First-principles data

DFT-r2SCAN gives orthorhombic SrMg$_{2}$O$_{3}$ (No. 71) an rms displacement u$_{rms}$ of O along [100] at T = 298 K of 0.084 Å, a r.m.s. amplitude of vibration of oxygen parallel to the b axis at 298 K of 0.071 Å and a 298 K rms displacement ⟨u_c²⟩^(1/2) of oxygen atoms of 0.076 Å.
DFT-r2SCAN predicts that rhombohedral Mg$_{2}$ScCr$_{3}$Se$_{8}$ (No. 166) has a 298 K rms displacement ⟨u_c²⟩^(1/2) of magnesium atoms of 0.104 Å, a 298 K rms displacement ⟨u_⊥c²⟩^(1/2) of magnesium atoms of 0.103 Å, a 298 K rms displacement ⟨u_c²⟩^(1/2) of scandium atoms of 0.097 Å, a 298 K rms displacement ⟨u_⊥c²⟩^(1/2) of scandium atoms of 0.109 Å, a 298 K rms displacement ⟨u_c²⟩^(1/2) of chromium atoms of 0.089 Å and a 298 K rms displacement ⟨u_⊥c²⟩^(1/2) of chromium atoms of 0.086 Å.
r2SCAN+rVV10 gives orthorhombic SrLaAgTe$_{2}$Se (No. 63) an rms displacement u$_{rms}$ of La along [100] at T = 298 K of 0.088 Å, a r.m.s. amplitude of vibration of lanthanum parallel to the b axis at 298 K of 0.107 Å, a 298 K rms displacement ⟨u_c²⟩^(1/2) of lanthanum atoms of 0.094 Å, an rms displacement u$_{rms}$ of Te along [100] at T = 298 K of 0.101 Å, a r.m.s. amplitude of vibration of tellurium parallel to the b axis at 298 K of 0.099 Å and a 298 K rms displacement ⟨u_c²⟩^(1/2) of tellurium atoms of 0.111 Å.
r2SCAN+rVV10 gives rhombohedral nickel perchlorate (No. 148) a 298 K rms displacement ⟨u_c²⟩^(1/2) of nickel atoms of 0.109 Å, a 298 K rms displacement ⟨u_⊥c²⟩^(1/2) of nickel atoms of 0.093 Å, a 298 K rms displacement ⟨u_c²⟩^(1/2) of chlorine atoms of 0.100 Å, a 298 K rms displacement ⟨u_⊥c²⟩^(1/2) of chlorine atoms of 0.092 Å, a 298 K rms displacement ⟨u_c²⟩^(1/2) of oxygen atoms of 0.130 Å and a 298 K rms displacement ⟨u_⊥c²⟩^(1/2) of oxygen atoms of 0.117 Å.